Calculated properties

[r²SCAN] aluminum nitride (P6₃mc, No. 186), V(Al)-mediated Ge(Al) diffusion, wurtzite, doubly negative: migration barrier (within the (0 0 1) plane) = 2.49 eV, top of the highest hop in which the guest moves = 2.49 eV, upper bound on the migration barrier (in all three dimensions) = 3.01 eV
[r²SCAN with HSE06 band edges] ScGeSbO₆ (P4₂nm, No. 102), Mg-for-Sc substitution (remark: further charges may be stable): transition level above valence band (0/-1) = 0.82 eV, transition level below conduction band (0/-1) = 2.97 eV